Simulation summary

With r²SCAN+rVV10, we obtain for TiN(001) on TiO2-ended BaTiO3(001) (cubic perovskite structure) an interlayer distance at the interface of 1.86 Å.
Calculations on a film of tungsten(110) on rock salt-type tantalum nitride (110) with r²SCAN+rVV10 yield an interlayer distance at the interface of 2.02 Å.
Calculations on Ir(001) on HfSiO4(101) (zircon structure) with r²SCAN+rVV10 yield an interlayer distance at the interface of 2.09 Å.
Calculations on a film of titanium aluminide (101) on tetragonal zirconia-type zirconia(101) with r²SCAN+rVV10 yield an interlayer distance at the interface of 1.20 Å.
With r²SCAN+rVV10, we obtain for Ir(001) on BeO(10−10) (wurtzite structure) an interlayer distance at the interface of 2.24 Å.
Calculations on V(110) on TiO2(101) (anatase structure) with r²SCAN+rVV10 yield an interlayer distance at the interface of 1.35 Å.
With r²SCAN+rVV10, we obtain for Ir(001) on ZnO(11−20) (wurtzite structure) an interlayer distance at the interface of 1.97 Å.
With r²SCAN+rVV10, we obtain for a film of niobium(110) on corundum-type alumina(11−20) an interlayer distance at the interface of 1.65 Å.